compound	symmetry	system	theory	remark	result
Y2NiGe6	Amm2	-	r2SCAN	-	a-axis length 4.043 Å; b-axis length 3.982 Å; c-axis lattice parameter 21.38 Å; mass density 6.484 g/cc; average nearest-neighbor distance 2.527 Å; shortest interatomic distance d_min 2.289 Å
GaAl3As2Sb2	P3m1	-	HSE06	-	a-axis length 4.180 Å; c-axis lattice parameter 13.78 Å; mass density 4.332 g/cc; average nearest-neighbor distance 2.522 Å; shortest interatomic distance d_min 2.474 Å
In8SeS7	Pm	-	r2SCAN	-	a-axis length 4.730 Å; b-axis length 3.984 Å; c-axis lattice parameter 21.41 Å
Sb12P2Se14Te7	R3	far pair	r²SCAN+D3(BJ)	-	a-axis length 10.77 Å; c-axis lattice parameter 29.81 Å; d_min(P–P) 5.465 Å
SrAl2Ge2O8	P-3	gallium-on-germanium substitution (Ga(Ge)), 25% Ga	r2SCAN	-	a-axis length 5.334 Å; c-axis lattice parameter 7.774 Å; average distance from the dopant site to its 4 nearest neighbors 1.824 Å; relative change in volume per atom 0.850 %
beta-Cu3V2O8	-	fluorine-on-oxygen substitution (F(O)) (site 1 of 4), 1 in 16	r2SCAN	not the ground state	a-axis length 6.279 Å; b-axis length 7.998 Å; c-axis lattice parameter 6.487 Å; average distance from the dopant site to its 3 nearest neighbors 2.094 Å; relative change in volume per atom 2.541 %
CsRbNa2Se2	P4mm	lead-on-sodium substitution (Pb(Na)), 1 in 8	r2SCAN	-	a-axis length 4.926 Å; c-axis lattice parameter 8.270 Å; average distance from the dopant site to its 4 nearest neighbors 3.169 Å; relative change in volume per atom 2.873 %
tetragonal SrHfO3	I4/mcm	W substituting for Hf, 1 in 6	r2SCAN	-	a-axis length 5.717 Å; c-axis lattice parameter 8.277 Å; average distance from the dopant site to its 6 nearest neighbors 2.024 Å; relative change in volume per atom -1.115 %